DFT results

At the r²SCAN level, GaPd4Sn3Y2 (space group No. 21) shows a density of states within about 0.4 eV of the Fermi level of 0.472 states/eV per atom. At the rev-vdW-DF2 level, MoNbSn4 (space group No. 140) shows a density of states within about 0.4 eV of the Fermi level of 0.594 states/eV per atom. At the AM05 level, B4Hf5N4Sn3 (space group No. 8) shows a density of states within about 0.4 eV of the Fermi level of 0.257 states/eV per atom. According to OFR2, WO2 (space group Pbcn) has a density of states within about 0.4 eV of the Fermi level of 0.289 states/eV per atom.